Computed values

According to RPBE on rescaled PBEsol geometries, the densely packed steps that alternate between A and B on the (0001) facet of hexagonal Co (P63/mmc, #194) (unreconstructed monolayer-high steps modeled by a (01-18) vicinal slab with 8.5 Å terraces, mean value for the two steps that alternate) (remark: the same calculation in r2SCAN+rVV10 missed its lab check) has a step energy per repeat unit along the edge of 389 meV and a step energy per unit length of 154.5 meV/Å.